First-principles data

Task: estimate the r2SCAN+U result for the (100) surface of SrV4O9 (P4/n) (ending in O over VO).
Answer: E − E_VBM of occupied surface states 0.48 eV, depth of empty surface states below the conduction band minimum 0.17 eV and directionally averaged tensile surface stress 0.3 N/m

Task: estimate the r²SCAN result for the (103) face of Ba3Sc2O6 (I4/mmm) (terminated by Ba over 2 O).
Answer: E − E_VBM of occupied surface states 0.26 eV, depth of empty surface states below the conduction band minimum 0.28 eV and directionally averaged tensile surface stress 0.6 N/m

Q: What does r²SCAN give for the (10-11) face of Ba2ZnTeO6 (R-3m) (terminated by half a layer of Te over ZnO2)?
A: The E − E_VBM of occupied surface states is 1.87 eV and the directionally averaged tensile surface stress is 0.3 N/m.

Task: estimate the r²SCAN result for the (001) face of In2GeS4 (Pnma) (terminated by S over S).
Answer: E − E_VBM of occupied surface states 0.13 eV and directionally averaged tensile surface stress -0.1 N/m

Q: What does r²SCAN give for the (100) surface of La2SnO5 (Pnma) (ending in 2 O over LaSnO)?
A: The E − E_VBM of occupied surface states is 0.41 eV, the depth of empty surface states below the conduction band minimum is 2.60 eV and the directionally averaged tensile surface stress is 0.6 N/m.

Q: What does r2SCAN+rVV10 give for the (10-1) face of C12H12Br2N2Zn (P-1) (terminated by Br (out of H2Br2) over H (out of CH), H, ZnBr (out of ZnCBr), C (out of C2H), half a layer of C2H2, N, CH (out of C2H), N, C (out of ZnCBr), C (out of CH), CH3, CH, C, C2H, CH2, C, H2Br (out of H2Br2) and C)?
A: The E − E_VBM of occupied surface states is 1.47 eV and the directionally averaged tensile surface stress is 0.1 N/m.

Task: estimate the r2SCAN+rVV10 result for the (10-11) face of Ba3TeS2 (P-3m1) (terminated by half a layer of Te over Ba).
Answer: E − E_VBM of occupied surface states 0.31 eV and directionally averaged tensile surface stress 0.4 N/m

Task: estimate the r2SCAN+U result for the (110) face of Ca2V3O8 (C2/m) (terminated by O over O and CaV).
Answer: E − E_VBM of occupied surface states 0.40 eV and directionally averaged tensile surface stress 0.2 N/m

Q: What does r2SCAN+U give for the (11-21) surface of CaMnTeO6 (P312) (ending in half a plane of O over half a plane of CaO2, half a plane of O and MnTe)?
A: The E − E_VBM of occupied surface states is 1.22 eV, the depth of empty surface states below the conduction band minimum is 0.50 eV and the directionally averaged tensile surface stress is 0.7 N/m.

Q: What does r²SCAN give for the (10-1) surface of Ba2V3O9 (P21) (ending in O (out of BaO) over Ba (out of BaO) and O)?
A: The E − E_VBM of occupied surface states is 0.33 eV and the directionally averaged tensile surface stress is 0.7 N/m.

Q: What does r²SCAN give for the (110) face of MnSc2Se4 (Fd-3m) (terminated by half a layer of Sc over Se)?
A: The E − E_VBM of occupied surface states is 0.56 eV and the directionally averaged tensile surface stress is 0.6 N/m.

Task: estimate the r2SCAN+rVV10 result for the (01-1) face of CdC12N2H10Br2 (P-1) (terminated by H over Br).
Answer: E − E_VBM of occupied surface states 0.29 eV and directionally averaged tensile surface stress -0.1 N/m

Q: What does r²SCAN give for the (131) face of Bi2TeO6 (Cmce) (terminated by 2 O over 3 O)?
A: The E − E_VBM of occupied surface states is 0.20 eV and the directionally averaged tensile surface stress is 0.6 N/m.

Q: What does r²SCAN give for the (100) face of natrolite (Na2Al2Si3O10·2H2O) (terminated by half a layer of O over SiOH, half a layer of O and O)?
A: The E − E_VBM of occupied surface states is 0.92 eV, the depth of empty surface states below the conduction band minimum is 0.15 eV and the directionally averaged tensile surface stress is 0.3 N/m.

Q: What does r2SCAN+rVV10 give for the (001) face of C26H20N4O18Tb2 (P-1) (terminated by O (out of HO) over HN (out of H2N), H (out of H2N), C, C, H (out of HO) and C) (remark: 4f levels left out)?
A: The E − E_VBM of occupied surface states is 1.07 eV and the directionally averaged tensile surface stress is 0.2 N/m.

Q: What does r²SCAN give for the (11-20) face of Sr7Zr(BO3)6 (R-3) (terminated by O over half a layer of Sr and Sr)?
A: The E − E_VBM of occupied surface states is 0.34 eV and the directionally averaged tensile surface stress is 0.7 N/m.